With r2SCAN, we obtain for Ge substituting for Al in Cu3Al (Pm-3n) (1 in 8) a lattice parameter a of 4.613 Å, a doped-site bond distance d_avg, averaged over the 12 nearest neighbours of 2.593 Å and a relative change in mean atomic volume of 0.186 %. Calculations on the rhombohedral Ga₄Ir₂Sc(0001) surface (R3̄m) (13.8 Å film) with r2SCAN yield a WF of 4.22 eV. Calculations on a neutral Ga monovacancy (8-fold site) in monoclinic Ca₃Cu₂Ga₉ (C2/m) (28-atom cell) with r2SCAN yield a mean radial displacement of the defect's first coordination shell (positive outward) of 0.004 Å and a largest atomic shift in the host crystal of 0.232 Å. Calculations on F replacing O (site 3 of 4) in monoclinic CaO₇Ti₂Zr (C2) (1 in 21) with r2SCAN yield a theoretical maximum bandgap in the neighbourhood of the Fermi energy of 3.837 eV and a theoretical HOMO-LUMO gap of 0.404 eV. Calculations on Co replacing Pd (site 2 of 4) in tetragonal AgPd₉Sn₂ (P4/mmm) (1 in 18) with HSE06 yield a density of states within about 0.4 eV of the Fermi energy of 0.441 states/eV per atom, a degree of spin polarisation around EF of -1.80 %, a M_tot per cell of 2.069 Bohr magnetons and a largest on-site spin moment of 2.038 Bohr magnetons. With r2SCAN, we obtain for the (100) surface of MgPt2Al (I4/mmm) (10.2 Å film) a surface formation energy of 1.53 J/m². Calculations on Ba3CaTeSe3 (Amm2) with PET-MAD-S 1.6 (machine-learned potential) yield a ΔEf of -2.28 eV/atom. Calculations on neutral antisite Ni on the Pt sublattice in hexagonal Ni₃Pt₂Y (P6/mmm) (36-atom cell) with PBEsol yield a mean radial displacement of the defect's first coordination shell (positive outward) of -0.050 Å and a largest atomic shift in the host crystal of 0.051 Å. Calculations on the (100) surface of Nb2Fe (I4/mmm) (4.7 Å film) with r2SCAN+rVV10 yield a magnetic moment per atom of 0.65 Bohr magnetons per atom. Calculations on rutile titanium dioxide with HSE06 yield a theoretical electronic band gap of 3.44 eV. In experiments on TiO2 (P42/mnm), the band gap is 3.02 eV (rutile). Calculations on Ba2NiGe (R3m) with r2SCAN yield a lattice parameter a of 4.331 Å, a c lattice constant of 26.87 Å, a mass per unit volume of 4.635 g/cm3, an avg. NN distance rNN of 2.890 Å and a minimum nearest-neighbour distance of 2.500 Å. With r2SCAN, we obtain for orthorhombic CrGaTa₅V (Pmm2) (remark: doubtful) a Hill-averaged Poisson ratio of 0.276, a longitudinal wave velocity of the polycrystalline aggregate of 4.743 km s⁻¹, an aggregate shear-wave velocity VS of 2.638 km s⁻¹ and a ΘD (elastic) of 343.1 K.